First-principles data

[PET-OMat-S (machine-learned potential)] β-AlLi (space group Fd-3m, #227), uniaxial [111] strain of +1.5%: elastic strain energy = 1.289 meV/atom, stress along the uniaxial loading direction (positive for tension) = 1.667 GPa
[GFN1-xTB (tight binding)] β-Sn (space group I4_1/amd, #141), biaxially strained by -1% in the (001) plane: elastic strain energy = 3.744 meV/atom, average in-plane normal stress (+ tensile, − compressive) = -2.782 GPa
[r²SCAN+D3(BJ)] brucite (H2MgO2), [11-20], [1-100] shear strain component = +2.4%: elastic strain energy = 0.916 meV/atom, shear stress component = 1.591 GPa
[MEAM (force field)] hcp Mg, biaxially strained by -3% in the (0001) plane: elastic strain energy = 11.12 meV/atom, average in-plane normal stress (+ tensile, − compressive) = -2.749 GPa
[PET-MAD-S 1.6 (machine-learned potential)] w-AlN, biaxially strained by +1% in the (0001) plane: elastic strain energy = 2.804 meV/atom, average in-plane normal stress (+ tensile, − compressive) = 4.235 GPa
[GGA-PBEsol] BeZnS2 (beryllium zinc sulfide) (space group R3m, #160), uniaxial [0001] strain of +1%: elastic strain energy = 0.741 meV/atom, stress along the uniaxial loading direction (positive for tension) = 1.562 GPa
[r²SCAN] BaCu2Se2 (barium copper selenide) (space group I4/mmm, #139), biaxially strained by -0.5% in the (001) plane: elastic strain energy = 0.420 meV/atom, average in-plane normal stress (+ tensile, − compressive) = -0.513 GPa
[GFN1-xTB (tight binding)] Al2As2InP (space group P3m1, #156), uniaxial [1-100] strain of -2.25%: elastic strain energy = 1.823 meV/atom, stress along the uniaxial loading direction (positive for tension) = -0.955 GPa
[PET-OMAD-S (machine-learned potential)] L12 Ir3Zr (space group Pm-3m, #221), biaxially strained by +3% in the (001) plane: elastic strain energy = 32.30 meV/atom, average in-plane normal stress (+ tensile, − compressive) = 10.98 GPa
[PET-MAD-S 1.6 (machine-learned potential)] ScInN2 (scandium indium nitride) (space group P3m1, #156), biaxially strained by -2% in the (0001) plane: elastic strain energy = 7.363 meV/atom, average in-plane normal stress (+ tensile, − compressive) = -4.111 GPa
[GGA-PBEsol] C2HfSi (space group P-4m2, #115), uniaxial [100] strain of -1%: elastic strain energy = 1.088 meV/atom, stress along the uniaxial loading direction (positive for tension) = -2.687 GPa
[PBE+D3(BJ)] BN (space group F-43m), -3% biaxial strain in the (001) plane: elastic strain energy = 31.80 meV/atom, average in-plane normal stress (+ tensile, − compressive) = -29.92 GPa
[r²SCAN+D3(BJ)] zinc-blende AlP, biaxially strained by -0.8% in the (110) plane: elastic strain energy = 1.517 meV/atom, average in-plane normal stress (+ tensile, − compressive) = -1.544 GPa
[Vashishta (force field)] zinc-blende InP (space group F-43m), -1.2% uniaxial strain along [110]: elastic strain energy = 0.962 meV/atom, stress along the uniaxial loading direction (positive for tension) = -1.016 GPa
[PET-OMat-S (machine-learned potential)] KTaO3 (space group Pm-3m), -2.4% biaxial strain in the (001) plane: elastic strain energy = 23.26 meV/atom, average in-plane normal stress (+ tensile, − compressive) = -12.64 GPa
[PET-OMAD-S (machine-learned potential)] Pd (space group Fm-3m), +1.12% shear strain between [110] and [001]: elastic strain energy = 0.373 meV/atom, shear stress component = 0.731 GPa
[GFN1-xTB (tight binding)] AlAsInP (space group P3m1, #156), biaxially strained by -0.75% in the (0001) plane: elastic strain energy = 1.101 meV/atom, average in-plane normal stress (+ tensile, − compressive) = -0.979 GPa
[optB88-vdW] CsCl-type AlRu, biaxially strained by +1.6% in the (001) plane (remark: doubtful): elastic strain energy = 6.278 meV/atom
[Stillinger-Weber (force field)] zinc-blende SeZn, -2.4% [001] uniaxial strain, lateral dimensions fixed: elastic strain energy = 3.828 meV/atom, stress along the uniaxial loading direction (positive for tension) = -2.279 GPa
[WC] perovskite F3KMg (space group Pm-3m, #221), biaxially strained by +1.6% in the (001) plane: elastic strain energy = 2.597 meV/atom, average in-plane normal stress (+ tensile, − compressive) = 2.245 GPa
[PET-MAD-S 1.6 (machine-learned potential)] AlBNP (space group P3m1, #156), +2.4% equibiaxial strain in (0001), other strain components zero: elastic strain energy = 16.86 meV/atom, average in-plane normal stress (+ tensile, − compressive) = 9.351 GPa
[PET-OMAD-S (machine-learned potential)] GeMgN2 (space group R-3m, #166), uniaxial [0001] strain of +1.6%: elastic strain energy = 3.294 meV/atom, stress along the uniaxial loading direction (positive for tension) = 6.964 GPa
[PET-MAD-S 1.6 (machine-learned potential)] hcp Re, +2.4% equibiaxial strain in (0001), other strain components zero: elastic strain energy = 30.48 meV/atom, average in-plane normal stress (+ tensile, − compressive) = 13.76 GPa
[PET-OMAD-S (machine-learned potential)] B3 BeTe, biaxially strained by +0.75% in the (001) plane: elastic strain energy = 0.782 meV/atom, average in-plane normal stress (+ tensile, − compressive) = 0.743 GPa